DFT results

When Sm6SbO12 in R-3, No. 148 is calculated with r2SCAN, the density is 7.26 g/cm³ and the energy above competing phases is 26 meV/atom.
When Ca3In2As4 in Pnnm, No. 58 is calculated with r²SCAN+rVV10, the density is 4.71 g/cm³, the energy above competing phases is -16 meV/atom and the cohesive energy is 3.73 eV/atom. Experiment gives Ca3In2As4 (orthorhombic) a density of 4.69 g/cm³ (calculated from X-ray cell).
We ran rev-vdW-DF2 on W2N in I41/amd and found that its density is 17.48 g/cm³, its energy above competing phases is 163 meV/atom and its states at Fermi level is 0.56 per eV per atom. When W2N (cubic, Fm-3m) is measured, the density is 17.7 g/cm³.
We ran r2SCAN on Rb2TeO3 in P-3, No. 147 and found that its density is 4.18 g/cm³, its energy above competing phases is -108 meV/atom and its cohesive energy is 3.66 eV/atom.
We ran r²SCAN+rVV10 on ScNi2In2 in P-3m1, No. 164 and found that its density is 7.51 g/cm³, its energy above competing phases is 20 meV/atom, its cohesive energy is 4.27 eV/atom and its states at Fermi level is 0.33 per eV per atom.
When Li2PbSiS4 in I-42m, No. 121 is calculated with r2SCAN, the density is 3.84 g/cm³, the energy above competing phases is -6 meV/atom and the cohesive energy is 3.90 eV/atom.
When Hf8C5 in R-3m, No. 166 is calculated with r2SCAN, the density is 12.48 g/cm³, the energy above competing phases is 26 meV/atom, the cohesive energy is 7.71 eV/atom and the states at Fermi level is 0.30 per eV per atom.
When Ba2GeS4 in Pnma, No. 62 is calculated with r2SCAN, the density is 4.10 g/cm³, the energy above competing phases is 18 meV/atom and the cohesive energy is 4.52 eV/atom. Experiment gives Ba2GeS4 (Pnma) a density of 4.15 g/cm³ (orthorhombic).